DFT results

Crystal; Space group; Method; Result
CsSmCdSe3; Cmcm; r2SCAN+rVV10 shifted to the HSE06 gap; "RI at 589 nm (along a) 2.51; index of refraction along b at a wavelength of 589 nm 2.37; refractive index along the c axis at 589 nm 2.52"
Bi2O2Se; I4/mmm, tetragonal; r2SCAN shifted to the HSE06 gap; "real part of the refractive index at 589 nm with the electric field perpendicular to c 4.07; refractive index along the c axis at 589 nm 3.30"
C7H12N12O4S; P-1; r2SCAN+rVV10 shifted to the HSE06 gap; "index of refraction at 589 nm along a principal axis tilted 38° from b 1.52; refractive index at 589 nm in a direction 37° from the a axis 1.99; n(589 nm) at 22° from c 2.04"
Ca2MgV2O8·2H2O; P-1, triclinic; r2SCAN shifted to the HSE06 gap; "refractive index at 589 nm in a direction 19° from the a axis 1.88; n(589 nm) at 45° from c 1.90; index of refraction at 589 nm along a principal axis tilted 30° from b 1.95"
SrHfGe2O7; C2, monoclinic; r2SCAN shifted to the HSE06 gap; "n(589 nm) at 18° from c 1.79; index of refraction along b at a wavelength of 589 nm 1.81; refractive index at 589 nm in a direction 28° from the a axis 1.83"
gallium protactinium tin oxide (GaPaSnO6); P-31c, trigonal; r2SCAN shifted to the HSE06 gap; "real part of the refractive index at 589 nm with the electric field perpendicular to c 2.03; refractive index along the c axis at 589 nm 2.02"
sodium promethium actinium telluride (Na2PmAcTe4); P2/m, monoclinic; r2SCAN+rVV10 shifted to the HSE06 gap; "refractive index n at 589 nm for polarisation normal to (100) 2.74; refractive index along the c axis at 589 nm 2.95; index of refraction along b at a wavelength of 589 nm 2.96"
calcium silver plutonium chloride (CaAg2PuCl8); P2/m, monoclinic; r2SCAN+rVV10 shifted to the HSE06 gap; "n(589 nm) at 41° from c 1.10; index of refraction along b at a wavelength of 589 nm 1.94; refractive index at 589 nm in a direction 38° from the a axis 2.58"